Compound; System; Theory; Remark; C_Q (e²qQ/h) of ¹¹⁵In [MHz]
amorphous InGaZnO4 of low density (4.75 g/cm³); "In atom (bonded to 5 O; 3.56 Å from the defect) at an O vacancy holding two H (charge 0; as two H on metals; the missing O was bonded to 1 In, 1 Ga and 1 Zn; nearest metals Ga at 2.0 Å, Zn at 2.2 Å, In at 2.2 Å, Ga at 3.0 Å and Zn at 3.7 Å)"; HSE06 on r2SCAN geometries; "such values missed their lab check, which had only other elements; a learned potential made the glass"; 383